First-principles data

mTASK run on monoclinic SnSc2Se2Te2 (No. 5), C2 ordering (remark: doubtful) finished: hole mass (harmonic mean over directions) = 0.367 m_e
PBEsol run on monoclinic Cs4CdZnGe2 (No. 12), (001) biaxial strain, ε∥ = +3%, ε⊥ = 0 finished: hole mass (harmonic mean over directions) = 0.553 m_e, energy relative to the unstrained cell = 6.160 meV/atom, mean in-plane stress, positive in tension = 0.827 GPa
r2SCAN+rVV10+SOC run on PbH3F2NOS (P-1), at 0.5 GPa (remark: doubtful) finished: hole mass (harmonic mean over directions) = 3.954 m_e
HSE06 run on orthorhombic Nb2SbO7F (No. 65), -3% (001) biaxial strain (remark: doubtful) finished: hole mass (harmonic mean over directions) = 1.958 m_e